Calculated properties

When B2 MnNi (Pm-3m, No. 221) is calculated with r2SCAN meta-GGA, the density is 7.57 g/cm³, the energy above competing phases is -65 meV/atom, the cohesive energy is 4.23 eV/atom and the states at Fermi level is 0.51 per eV per atom.
When Ac2Ni2Cl (R-3m) is calculated with r2SCAN+rVV10, the density is 7.99 g/cm³, the energy above competing phases is -32 meV/atom, the cohesive energy is 4.73 eV/atom and the states at Fermi level is 0.79 per eV per atom.